- diamond(100)-(2×1), with one H on each dimer atom, after adsorbing 1.0 O per nm², periodic surface cell, 1.01 nm² in area: r2SCAN+rVV10 (remark: a rebuilt layer, which a real surface needn't reach; from a provisional projection) initial-state average ICOHP of the back bonds to C left unbroken, for surface C that gains 1 added O neighbors -10.65 eV, back-bond strength as mean ICOHP after modification, intact C–C bonds of surface C bonded to 1 added O -10.80 eV
- H-passivated 4H-SiC(000-1), one H on each outermost C, after 12.2 O per nm² have been taken up, periodic surface cell, 0.98 nm² in area: r2SCAN+rVV10 (remark: a rebuilt layer, which a real surface needn't reach; from a provisional projection; on the hexagonally stacked one of this polytype's two terraces) ⟨ICOHP⟩ of intact Si–C back bonds, before modification, surface Si sites taking up 1 added O -7.24 eV, back-bond strength as mean ICOHP after modification, intact Si–C bonds of surface Si bonded to 1 added O -7.31 eV